Simulation summary

GGA-PBEsol gives La2AlIn3Te6 (space group #8) a mean distance from La to its 6 nearest neighbours of 3.208 Å and a mean distance from Al to its 6 nearest neighbours of 2.854 Å. r2SCAN meta-GGA predicts that LaY3Sb2Se2 (space group Pm) has a mean distance from La to its 6 nearest neighbours of 3.106 Å and a mean distance from Y to its 6 nearest neighbours of 3.021 Å. HSE06 hybrid DFT gives LaLu3S4TeSe (space group P1) a mean distance from La to its 6 nearest neighbours of 2.909 Å. r2SCAN meta-GGA gives La5Si2O12 (space group #12) a mean distance from La to its 6 nearest neighbours of 2.446 Å. GGA-PBEsol predicts that LaGa3O6 (space group Pc) has a mean distance from La to its 6 nearest neighbours of 2.462 Å and a mean distance from Ga to its 6 nearest neighbours of 2.029 Å. r2SCAN meta-GGA gives LaYSbSe (space group P2/m) a mean distance from La to its 6 nearest neighbours of 3.092 Å and a mean distance from Y to its 6 nearest neighbours of 3.091 Å. r2SCAN meta-GGA gives La5Ta2O12 (space group C2/m) a mean distance from La to its 6 nearest neighbours of 2.470 Å. GGA-PBEsol predicts that LaAl2In3Te6 (space group #8) has a mean distance from La to its 6 nearest neighbours of 3.215 Å and a mean distance from Al to its 6 nearest neighbours of 2.847 Å.